First-principles data

rev-vdW-DF2 gives a single boron adatom on a bare TiC(100) surface (remark: the same calculation in r2SCAN+rVV10 missed its lab check on barriers) a hopping diffusion barrier in the easiest direction of 1.432 eV. rev-vdW-DF2 gives an individual V atom on an uncovered TaC(100) substrate (remark: the same calculation in r2SCAN+rVV10 missed its lab check on barriers) a hopping diffusion barrier in the easiest direction of 0.197 eV.